Cu2FeGeSe4 in Fmm2, Ni substituting for Cu, 1 in 8 | GGA-PBEsol | lattice parameter a: 7.785 angstrom | cell length b: 7.801 angstrom | c-axis length: 10.97 angstrom | average distance from the impurity site to the 4 nearest atoms: 2.292 angstrom | relative change in mean atomic volume: -0.725 %
Rb2PdSSe in Cmc21 | r²SCAN | electron effective mass: 0.75 m₀
chalcopyrite zinc tin diphosphide in I-42d, Co(Zn) center, 25% Co | GW (G₀W₀@r2SCAN) | calculated widest band gap in the vicinity of the Fermi level: 1.112 eV | calculated highest occupied to lowest unoccupied eigenvalue gap: 1.112 eV [lab value: undoped ZnSnP2 (I-42d): band gap 1.66 eV]
Hf2RhAu3 in P4mm, (110) surface, 9.8 Å film | TM | average DOS within approximately ±0.2 eV of the Fermi level: 0.475 states/eV per atom
(010)-oriented NiPt3W surface in C2/c, 13.7 Å film | WC | electron work function: 5.0 eV
lithium niobate-type zinc metagermanate, B(Ge) center, 1 in 8 | SevenNet-l3i5 (machine-learned potential) | substitution energy: 0.0 eV
CuAg2SbSe4 in I-42m, Mg(Ag) center, 1 in 8 | BEEF-vdW | average DOS within approximately ±0.4 eV of the Fermi level: 0.402 states/eV per atom
TiK2F5 in Immm | HSE | net magnetization: 0.1 μB/atom
Hf6O in R-3 | r2SCAN+SOC | average DOS within approximately ±0.4 eV of the Fermi level: 0.514 states/eV per atom
ZnPSeS2, neutral Se-on-P antisite in a sheet, 30-atom cell, from the pure elements | PET-OMat-S+D3(BJ) (machine-learned potential) (remark: doubtful: the cell, or its vacuum, may be too small for this result) | energy of formation: 2.2 eV
IrLiNa2Cl6 in R3 | HSEsol | calculated widest band gap in the vicinity of the Fermi level: 3.818 eV | calculated highest occupied to lowest unoccupied eigenvalue gap: 3.818 eV
(010)-oriented Ga5NiPdSr surface in Imm2, 7.1 Å film | GGA-PBEsol | electron work function: 3.9 eV